Simulation summary

r2SCAN on HSE06 geometries predicts that the (As_{Si} + N_{O}) complex in alpha-quartz silicon(IV) oxide (space group P3221) (charge +1, spin 1/2, about C1 symmetry, nucleus: O with 1 Si at 1.67 Å and 1 As at 1.68 Å, 2.75 Å from the atom with the most spin) has a CQ(¹⁷O) of -8.45 MHz and a spin density integrated over the atom's Voronoi cell of 0.029 electrons.

r2SCAN on HSE06 geometries predicts that the Mo_{i} defect in monoclinic hafnium(IV) oxide (space group P21/c) (charge +1, spin 1/2, about C1 symmetry, nucleus: O with 3 Hf at 2.03 to 2.12 Å, 2.93 Å from the atom with the most spin) has a CQ(¹⁷O) of 0.76 MHz and a spin density integrated over the atom's Voronoi cell of 0.032 electrons.